monoclinic AlInGa₂N₂As₂ (Pc) (2 + 2 superlattice) was studied in GGA-PBE, where its avg. distance from In to its 3 NNs equals 2.393 Å and its avg. distance from Al to its 3 NNs equals 1.996 Å.